In0.1875Al0.125Ga0.6875As/In0.0625Al0.1875Ga0.75As0.8125P0.1875 heterostructure, pseudomorphic on GaAs(001); HSE06 + SOC; conduction band discontinuity ΔEc (positive if higher in In0.0625Al0.1875Ga0.75As0.8125P0.1875) 0.232 eV; valence band discontinuity ΔEv (positive if higher in In0.1875Al0.125Ga0.6875As) 0.192 eV; theoretical band gap Eg of In0.1875Al0.125Ga0.6875As 1.23 eV; theoretical band gap Eg of In0.0625Al0.1875Ga0.75As0.8125P0.1875 1.65 eV
tetragonal NbAs(101)/monoclinic CuNbO3(110) interface; r²SCAN+rVV10 (remark: this method failed a lab check: work of separation); work of separation 1.84 J m⁻²
hexagonal SrAg5(11-21)/rhombohedral RhF3(01-12) interface; r²SCAN+rVV10 (remark: this method failed a lab check: work of separation); work of separation 2.31 J m⁻²
β-TeO3(10-11) on rhombohedral Al2O3(01-12), fit 3; r²SCAN+rVV10 with HSE06 band edges; valence band discontinuity ΔEv (positive if higher in TeO3) -0.0255 eV; conduction band discontinuity ΔEc (positive if higher in TeO3) -5.07 eV